Formula  Space group  System  Theory  Remark  Result
BaTeI  Immm  -  an optimally tuned hybrid (PBE-based)  -  SR exact-exchange weight from optimal tuning 36.3 %; quadratic spread of the Wannier function used to tune the functional 3.19 Å²
Lu$_{17}$Al$_{15}$O$_{48}$  R$\bar{3}$  -  HSE06 hybrid DFT  -  computed E$_g$^dir 6.03 eV; computed E$_g$ (with SOC) 6.00 eV
MoSi$_6$PSe$_8$S$_8$  P1  -  r2SCAN+rVV10  -  cell volume per atom 24.4 Å^3/atom
HfPtSi  Pnma  -  r2SCAN meta-GGA  -  bulk modulus K 206 GPa
CaNi9Rh3Ge2As5  Pm  temperature: 900, phases: crystal  r2SCAN meta-GGA  -  DFT-MD volume of the crystalline solid at 900 K 14.67 Å^3/atom
Ca2Pt3Ga  R-3m  -  r2SCAN meta-GGA  -  cell volume per atom 18.5 Å^3/atom
HfNb$_3$Re$_2$B$_4$  Amm2  -  r2SCAN meta-GGA  -  G 204 GPa; Young modulus 495 GPa
wurtzite-kesterite Cu$_2$ZnSiSe$_4$  -  -  r2SCAN meta-GGA  -  G 32 GPa; Young modulus 82 GPa
Os$_2$TiSi  Fm$\bar{3}$m  elements: metals  r2SCAN+rVV10  -  lowest antisite pair formation energy 0.67 eV
GeO  P2$_1$2$_1$2$_1$  -  r2SCAN meta-GGA  -  cell volume per atom 15.4 Å^3/atom
Fe$_2$VAl  R3m  -  r2SCAN meta-GGA  -  total magnetic moment per atom 0.00 μ_B/atom
CaSnS$_2$  P2$_1$/m  -  HSE06+D3  -  ΔH$_f$ -1.46 eV per atom
CsCuSnS$_3$  Pm  -  r2SCAN+rVV10  -  mass density 4.25 g cm⁻³; energy above the convex hull of competing phases 83 meV/atom; atomisation energy per atom 3.64 eV per atom; N(E$_F$) 0.02 per eV per atom
Mg3Ge2Nb2O12  P-1  -  r2SCAN+U  -  mass density 4.52 g cm⁻³
CaSiN$_2$  I$\bar{4}$2d  -  an estimate of Ce³⁺'s light (r2SCAN+U ΔSCF and a learned potential's force constants, scaled to measurement)  -  est. Ce(III) 5d-to-4f transition energy in emission 2.46 eV
AgSnSbTe3  P3m1  (10-11) surface  r2SCAN meta-GGA  perhaps lowered by a distortion  surface energy γ 0.24 J m⁻²